Calculated properties

| compound | case | functional | remark | result |
|---|---|---|---|---|
| (101)-oriented SiO₂ in the alpha-cristobalite phase with 4.9 surface F atoms per nm² | etch step (*O)3SiF + CF2(g) → (*O)2SiF-CF2-*O (CF2 inserting into the Si-O back bond), in-plane cell area of 1.63 nm² | transition-state theory on RPBE//r2SCAN+rVV10 | r2SCAN+rVV10 missed its lab check on barriers | log10 of the rate of passage through the TS in s⁻¹ per free site from the gas-phase reactant at 1 Torr and 25 °C -14.4; log10 of the rate of passage through the TS in s⁻¹ per free site from the gas-phase reactant at 1 Torr and 250 °C -7.8; log10 of the rate of passage through the TS in s⁻¹ per free site from the gas-phase reactant at 1 Torr and 600 °C -4.1 |
| Si(100)-(2×1):F with one F on each dimer atom | etch step F2(g) → F (on a further Si) + F (on its neighbour Si and the site's own Ge), with the surface's Si-Ge (the named bond) parted (the first reaction of F2 near the Ge-Si back bond of (*Si)2(*SiF)GeF; Ge in place of the reacting Si atom), cell area 1.18 nm² | transition-state theory on r2SCAN+rVV10 | this method missed its lab check on barriers; another bond may react more easily | lg(r/s⁻¹) per free surface site at 250 °C, starting from the gas at a pressure of 1 Torr 4.3; lg(r/s⁻¹) per free surface site at 600 °C, starting from the gas at a pressure of 1 Torr 4.0; log10 of the rate constant (s⁻¹) from the adsorbed state at 25 °C 11.6; log10 of the rate constant (s⁻¹) from the adsorbed state at 250 °C 12.1 |
| H/Si(001)-(2×1), H-covered everywhere but the reaction site | reaction SiH4(g) → SiH3* + H* (dissociative adsorption) at the two atoms of one dimer (bare Ge and bare Ge), surface supercell of 2.36 nm² | transition-state theory on ωB97M-V//r2SCAN+rVV10 | r2SCAN+rVV10 missed its lab check on barriers | log rate (base 10, s⁻¹ per free site) with the gas at 1 Torr as the initial state, at 400 °C 0.5; log rate (base 10, s⁻¹ per free site) with the gas at 1 Torr as the initial state, at 600 °C 1.2; log rate (base 10, s⁻¹ per free site) with the gas at 1 Torr as the initial state, at 800 °C 1.6; log rate (base 10, s⁻¹ per free site) with the gas at 1 Torr as the initial state, at 1000 °C 2.0; log10 of the rate constant in s⁻¹ from the adsorbed state at 400 °C 7.1; log10 of the rate constant in s⁻¹ from the adsorbed state at 600 °C 8.2 |